We ran DFT-HSE06 on a zirconium–tantalum defect pair (Zr_Hf–Ta_Hf) in monoclinic HfO2 (P21/c) (charge -1, spin 1, about C1 symmetry, nucleus: Hf with 7 O at 2.06 to 2.24 Å, 4.04 Å from the atom with the most spin) and found that its net spin on the atom (in its Voronoi cell) is 0.009 electrons and its net d spin on the atom (in its PAW sphere) is 0.009 electrons.
We ran r2SCAN on r2SCAN+rVV10 geometries on a C atom (in C5H3F6O2; bonded to H and 2 C) of reacted hexafluoroacetylacetone (enol) (turned into C5H3F6O2 (with H from the slab, on Si)) on Si(110), with one H on each top Si atom (coverage 0.80 per nm²) (remark: other products may be lower) and found that its Bader charge of C (ground state) is 0.06 e, its Bader charge of C (with the core hole, counting its charge) is -1.21 e and its adsorbate's gain of Bader electrons with the core hole (which overstates the charge transfer) is 0.11.